DFT results

[r²SCAN+rVV10] CaAu(BF4)F6 in P3: ΔEf = -2.41 eV per atom
[r2SCAN] GaSi18As6 in P-31m: magnetization M = 0.00 μB/atom
[r2SCAN] TaNbC in Pnma, dilute Cu solute: enthalpy of dissolution per Cu atom = 2.81 eV, solution energy of Cu referenced to its chemical potential at saturation = 2.81 eV, Cu-induced volume change per dopant atom = -3.6 Å3, ΔH_sol(saturation) − ΔH_sol(elemental reference) = 0.00 eV
[r²SCAN+rVV10] Li2(NH3)2Te in P-3m1, (0001) surface (remark: the crystal distorts in a learned potential): VBM depth below vacuum (semi-local functional) = 2.74 eV, semi-local DFT electron affinity (EA) = 1.50 eV
[r²SCAN+rVV10] Hg3BeSe4 in I-42m, No. 121, (001) surface plane: E_surf = 0.34 J m⁻²
[r2SCAN] CsGaSe2 in C2/c, No. 15: hole effective mass in the heaviest direction = 19.24 m₀, splitting between the top two valence bands at the VBM = 0.28 eV, smallest separation ΔE_min to the next band for near-edge hole states = 0.12 eV, splitting between the spin-up and spin-down valence band maxima = 0.00 eV
[r2SCAN] Ni2Ga3 in P-3m1, No. 164: ΔEf = -0.43 eV per atom
[HSE06] Zn10Ti19O48 in C2, No. 5: density ρ = 4.54 g/cm³, signed distance to the hull of all other phases (positive above) = 60 meV atom⁻¹
[PBEsol] Au2CuAl in Pmm2, No. 25: magnetization M = 0.00 μB/atom
[r²SCAN+U] MgNiTi2O6 in R3, No. 146: bulk elastic modulus = 190 GPa
[r2SCAN] GaNb3O9 in Pc: ΔEf = -2.66 eV per atom
[r²SCAN+rVV10] Ba2WO3F4 in Cc, No. 9, (001) surface plane: E_surf = 0.61 J m⁻²
[r²SCAN+rVV10] Cd2ZnBeS4 in I-4, No. 82: average volume per atom = 20.4 Å³/atom
[r2SCAN] Heusler Co2VSi: ΔEf = -0.47 eV per atom
[r2SCAN] Cs2PdS in P63/mmc, No. 194: average volume per atom = 35.4 Å³/atom
[HSE06] Hf2NbO2N3 in Cmcm: ΔEf = -2.20 eV per atom
[r²SCAN+U] Sc4V2O11 in P-1, No. 2, (02-1) surface plane, on: anion: adsorption energy of atomic hydrogen on a surface anion = -0.58 eV
[r2SCAN] YZr2N3 in I4/mmm, No. 139, neutral N vacancy, N-rich growth conditions: formation energy E_f = 3.86 eV
[r²SCAN+U+rVV10] Mn2O3(SeO4) in P-3, No. 147: average volume per atom = 12.1 Å³/atom
[r²SCANh] NiTa2O6 in P321, No. 150: magnetization M = 0.00 μB/atom
[HSE06] Ba8V15TcO40(SeO3)8 in Pm, No. 6: calculated E_gap with SO coupling = 1.71 eV
[r2SCAN] Ba4Sm2Cu5NbO14 in P4/mbm, No. 127, O self-interstitial (remark: 4f moments left out): binding energy of a single interstitial O atom = 1.15 eV, change in cell volume induced by one extra oxygen atom = 0.1 Å3, net spin moment change of the simulation cell after inserting one oxygen atom = 0.00 μB, abs(ΔV) for one added O atom = 0.1 Å3
[r2SCAN] LaY3Hf2Ta2N10 in Amm2: average volume per atom = 13.1 Å³/atom
[r2SCAN] Pb5Tc2O12 in Cmcm: ΔEf = -1.41 eV per atom